At the GLLB-SC level, a sheet of W2MoTe2SSe3 shows a calculated band gap Eg of 1.9 eV.

According to MS2, a two-dimensional (2D) nanosheet of BiSbSTe2 (R3m, rhombohedral) (1 layer) (remark: doubtful: it includes the strain energy of another functional's geometry) has an E_f of -0.2 eV per atom.

According to DFT-PBEsol, CdSrF4 (R-3m, rhombohedral) has an E_f of -3.0 eV per atom.

According to DFT-PBE, Zr substituting for Ta (next to 10 Al and 2 Ta) in Ta3Al5 (Pmmm) (under +1.2% of biaxial strain in the (010) plane, 16.7% Zr) has a density of states within about 0.4 eV of the Fermi energy of 0.472 states/eV per atom.

According to revPBE+D3, In3P2As (P3m1, trigonal) has a calculated widest gap in the density of states around EF of 0.319 eV and a calculated electronic gap between occupied and empty levels of 0.319 eV.

At the DFT-PBE level, a neutral O vacancy (site 2 of 2) in YSi2TaO8 (I-4m2) (36-atom cell) shows a calculated widest gap in the density of states around EF of 1.567 eV and a calculated electronic gap between occupied and empty levels of 1.567 eV.

At the DFT-PBEsol level, a (010)-oriented VTiO4 surface (Cmmm, orthorhombic) (6.6 Å film) (remark: doubtful: it includes the strain energy of another functional's geometry) shows a surface energy of 0.5 J m⁻².

At the vdW-DF-C09 level, Cd at the Li position in ZnLiSb (Pmmn, orthorhombic) (under +0.5% of biaxial strain in the (100) plane, 1 in 8) shows a density of states within about 0.4 eV of the Fermi energy of 0.137 states/eV per atom.

At the revTPSS level, a (110)-oriented InScYN3 surface (I4mm, tetragonal) (9.4 Å film) shows an ionization potential of 3.6 eV.

At the DFT-PBE level, Zr3Ti2N5 (C2/m) shows an E_f of -1.7 eV per atom.

At the LAK level, TiZrHfSiO8 (Imm2, orthorhombic) (remark: doubtful: it includes the strain energy of another functional's geometry) shows a formation energy referenced to the Imm2 phases of HfZrTi2O8 and HfZrSi2O8 of 3.880 meV per atom.

According to DFT (LDA), a two-dimensional (2D) nanosheet of GaCCl (P-3m1, trigonal) (2 layers) has a work function φ of 6.2 eV.

At the PET-MAD-S 1.6 (machine-learned potential) level, NbTa3C4 (C2/m, monoclinic) shows a Hill-averaged shear modulus GH of 137.8 GPa, a Hill-averaged Young's modulus of 348.7 GPa, a Poisson's ratio (Voigt–Reuss–Hill average) of 0.266, a polycrystalline longitudinal sound velocity of 5.823 km s⁻¹, an isotropic aggregate VS of 3.289 km s⁻¹ and a Debye temperature from elastic constants of 487.6 K.

According to DFT-PBE, a (001)-oriented AlSc2As3 surface (Immm, orthorhombic) (17.2 Å film) has a density of states within about 0.2 eV of the Fermi energy of 0.175 states/eV per atom.

According to DFT (r2SCAN), a slab cut parallel to the (11-20) plane of ScB2 (about 8 Å thick, with Mg for the outermost Sc) (remark: doubtful) has a density of states within about 0.2 eV of the Fermi energy of 0.333 states/eV per atom.

According to DFT (r2SCAN), a slab cut parallel to the (010) plane of PtTiSi2 (about 9 Å thick (on the ordered crystal's own axes), with Ge for the outermost Si) has a work function φ of 4.7 eV.